formula & system & method & remark & energy of the crystal that it was cut from relative to the bulk monoclinic (P21/c) phase [meV per cation] \\
\hline
freestanding (111)-oriented ZrO2 thin film 5 cation layers thick, cut from the ferroelectric orthorhombic Pca2_1 phase & polar c axis, coverage of 4 HF per 46 Å² on each face & PBEsol on r²SCAN+rVV10 geometries & not checked against measurements & 52.3 \\
substrate-free Hf0.5Zr0.5O2 film 4 cation layers thick, cut parallel to the (001) plane of the monoclinic P21/c crystal & alternating Hf and Zr planes, in-plane lattice parameters relaxed, as-cut areas used, clean surfaces & PBEsol on r²SCAN+rVV10 geometries & not checked against measurements & 0.1 \\
Pmn21-HfO2 (polar orthorhombic) as a freestanding (011) slab 4 cation layers thick & Miller indices based on a 3.4 × 5.1 × 3.8 Å unit cell, unpassivated, surfaces named according to the polarization before relaxation & r²SCAN+rVV10 & not checked against measurements & 109.9 \\